Calculated properties

HSEsol predicts that strontium orthogermanate (space group I4/mmm) (+1% equibiaxial strain in (001)) has a calculated smallest direct gap of 4.777 eV.

r²SCAN gives HfZrCSb (space group P-6m2) a ΔEf of -0.9 eV atom⁻¹.

PET-MAD-S 1.6+D3(BJ) (machine-learned potential) gives the potassium lithium magnesium telluride KLiMgTe2 (space group I-4m2) a polycrystalline shear modulus in the Voigt-Reuss-Hill approximation of 8.71 GPa, a polycrystalline Young's modulus (Hill) of 22.77 GPa, a C11 of 44.16 GPa, a C12 of 6.25 GPa, a C13 of 9.14 GPa and a C33 of 39.20 GPa.

HSE06 predicts that CSi3 (space group Pmmn) has a softest optical mode frequency at q = 0 (negative if unstable) of 150.8 cm-1.

HSE06 predicts that GaBAs2 (space group R3m) (pressurized to 7.5 GPa) has a volume per atom of 17 Å3/atom.

LDA (VWN) gives TiGe2O6 (space group P-31m) (keeping the ZrGe2O6 lattice) a calculated band gap of 1.8 eV.

PBEsol gives Rb2Ca2AsSb (space group P4mm) a ΔEf of -0.8 eV atom⁻¹.

WC gives YPtSn (space group P63mc) an electronic DOS in a window of about ±0.2 eV centered on the Fermi energy of 0.620 states/eV per atom.